When HfO2 (phase not stated) is measured, the electron affinity is 2.5 eV. Within DFT-r2SCAN, the (100) facet of HfO$_{2}$ [Pbcn, orthorhombic] (d$_{slab}$ = 9.8 Å) is found to have an E$_{vac}$ − E$_{CBM}$ of 3.1 eV.
FeHfMgSc [P4mm, tetragonal] was studied in DFT-r2SCAN, where its cell parameter a equals 3.066 Å, its c equals 8.209 Å, its ρ equals 6.534 g/cm^3, its average nearest-neighbor distance equals 2.758 Å and its shortest interatomic contact equals 2.631 Å.
The (10$\bar{1}$0) facet of AlPt$_{5}$ [P$\bar{6}$2m, hexagonal] (d$_{slab}$ = 16.6 Å) was studied in WC (remark: doubtful: it includes the strain energy of another functional's geometry), where its surface formation energy equals 2.4 J/m².
Within DFT-r2SCAN, As substituting for S (site 1 of 3) in wurtz-stannite Ag$_{2}$CdS$_{4}$Si (1 of 16 replaced) is found to have a total magnetic moment per cell of 1 Bohr magnetons and a largest local magnetic moment (spin contribution) of 0.290 Bohr magnetons.